Calculations on antimony incorporated on the selenium sublattice (Sb_Se) (4-fold site) in Ag2Rb2Se4Th (C2/m) (12.5% Sb-doped) with DFT-HSE06 yield a calculated energy of the lowest unoccupied state relative to the highest occupied state of 0.000 eV.

Calculations on Ge substituting for P (next to 3 B and 1 Ga) in GaB2P2Sb (P3m1) (1 in 8) with DFT-r2SCAN yield an a of 3.589 Å, a lattice constant c of 8.989 Å, a mean dopant-site bond length (CN = 4) of 2.244 Å and a change in cell volume per atom of 0.336 %.